Calculated properties

At the HSE06 level, orthorhombic WAu (Cmme) (using the NbAu cell parameters) shows a calculated band gap of 0.00 eV.

At the HSE06 level, cubic Mg2Er (Fd-3m) (remark: doubtful) shows a lowest optical phonon at the zone centre (negative if imaginary) of 71.08 cm⁻¹.

According to PBEsol, orthorhombic SiSSe (I212121) (remark: without LO-TO splitting) has a top optical phonon of 526 cm⁻¹.

At the GAM level, LiAlS2 (P-4m2) shows a static permittivity of 7.0.

At the HSE06 level, rhombohedral Lu2S3 (R-3) shows a volume of 24.9 Å³ per atom.

According to MACE-MPA-0 (machine-learned potential), BaAl2SiSe6 (P1) (+2.4% biaxial strain in the (010) plane, other dimensions held) (remark: without LO-TO splitting) has a top optical phonon of 401 cm⁻¹.

At the vdW-DF3-opt1 level, RuIr2 (P-3m1) shows a density of states within about 0.2 eV of the Fermi level of 0.915 states/eV per atom and a mean Fermi velocity of 6.421 10⁵ m/s.

At the PBEsol level, Ti4Ni3Cu (Pmmm) shows an energy of formation of -0.29 eV per atom.

According to r²SCAN, Y3LuB4 (Cm) has an energy of formation of -0.47 eV per atom.

At the r²SCAN level, monoclinic YScAg4 (C2/m) (remark: without LO-TO splitting) shows a top optical phonon of 220 cm⁻¹.

At the HSE12s level, orthorhombic ScNi4Al (Cmmm) shows a density of states within about 0.4 eV of the Fermi level of 0.383 states/eV per atom.

At the r²SCAN level, monoclinic Cd4Hg2S3Se3 (Cm) shows an energy of formation of -0.60 eV per atom.

According to r²SCAN-L, orthorhombic CaHg2Cd2S5 (Imm2) has a calculated smallest direct gap of 0.853 eV.

At the HSE06 level, triclinic ScBi2SbS6 (P1) (+2.4% axial strain in the [001] direction) shows a calculated band gap of 2.41 eV.

At the r²SCAN level, orthorhombic Zr2TaNbGe2 (Immm) (-1.5% (001) biaxial strain) shows a volume of 18.2 Å³ per atom.

According to PBEsol, monoclinic Ge6S2SeTe3 (C2/m) has an energy of formation of -0.16 eV per atom.

According to B3LYP, monoclinic AsS2 (C2/m) (using the SbS2 cell parameters) has a calculated band gap of 2.07 eV.

At the HSE06 level, rhombohedral KCoTe2 (R3m) (remark: doubtful) shows a mean electron mass of 0.35 electron masses.

According to PBEsol, monoclinic Mg4GeSe2S3 (Cm) has a calculated band gap of 1.08 eV.

According to PBEsol, triclinic Sn2Pb3GeTe6 (P1) has a mean distance from Pb to its 6 nearest neighbours of 3.206 Å.

According to r²SCAN, trigonal Zr2PtAl3 (P3m1) (remark: without LO-TO splitting) has a top optical phonon of 353 cm⁻¹.

According to r²SCAN+rVV10, Ta2NbMoS8 (Pmm2) has a volume of 19.3 Å³ per atom.

According to LDA, tetragonal SrNbIr2Al (I-4m2) has an energy of formation of -0.55 eV per atom.

At the HISS+SOC level, rhombohedral AlRhF6 (R-3) shows a calculated band gap of 5.71 eV.